Calculated properties

With DFT (r2SCAN), we obtain for Mg6TlIn2 in P-62m a calculated density of 4.73 g/cm^3, an energy above the convex hull of competing phases of 3 meV/atom, an atomisation energy per atom of 2.01 eV per atom and a N(EF) of 0.34 per eV per atom.
With the study of doping limits (r2SCAN, against HSE06's band edges), we obtain for RhBO3 in R-3c, #167 an n-type doping limit (E_CBM − EF) of -0.25 eV and a p-type pinning level E_pin − E_VBM of -1.34 eV.
Calculations on Pd3Te2 in R32, #155 with DFT (r2SCAN) yield a volume of 22 Å³/atom.
Calculations on MoO3 (molybdenum trioxide) in R3c, #161 with hybrid DFT (HSE06) yield a calculated bandgap energy of 3.8 eV. When MoO3 (α) is measured, the band gap is 3.0 eV (approximate, reported values vary from 2.7 to 3.2 eV).
With DFT-PBEsol, we obtain for La2Pt2InGe3 in Immm an E_f of -1.0 eV per atom.
With DFT-PBE, we obtain for a (1 0 1) slab of K3Cu4Se4 in P2/m, #10 a γ_surf of 0.2 J/m².
Calculations on LiPaO3 in Cmcm, #63 with hybrid DFT (HSE06) yield a calculated smallest direct gap of 4.48 eV.
Calculations on YPt2Pb in P63/mmc with DFT (r2SCAN) yield a magnetization M of 0.0 Bohr magnetons per atom.
Calculations on SnSe doped to 10^17.5 cm⁻³ with sodium and grown at 300 °C with the anion chemical potential a fraction 1 of the way from the anion-poor to the anion-rich limit with VASP (PBEsol) yield a log10 of the p-type carrier density in 1/cm³ of 19.51 and a dopant supersaturation of -0.470 eV.
Calculations on AlSb grown cation-first on InSb that is strained by −1% with our DFT code (LDA) (remark: positive if it keeps its carrier in the second material) yield a valence-band lineup of 0.266 eV and a CB offset of 0.904 eV.
With DFT-PBEsol, we obtain for Zr3Si5/Si (2/3 Ga in plane 2, doping 3 × 10²⁰ cm⁻³) an interfacial separation energy of 2.81 J/m².
Calculations on Eu2H3I in P-3m1, #164 with DFT (r2SCAN) yield an E_f of -1.0 eV per atom.